Calculated properties

With HSE06 on r2SCAN geometries, we obtain for an O atom (bonded to 1 In, 1 Ga and 1 Zn; 2.89 Å from the defect) at an O vacancy (charge 0; the missing O was bonded to 1 In, 1 Ga and 1 Zn; nearest metals Ga at 1.6 Å, In at 2.4 Å, Zn at 2.5 Å, Zn at 2.8 Å and In at 3.0 Å) in a-InGaZnO₄ obtained at a quenching rate of 270 K ps⁻¹ (remark: such values missed their lab check; a learned potential made the glass; it may ionize in a larger cell) a ¹⁷O QCC (C_Q) of 5.88 MHz.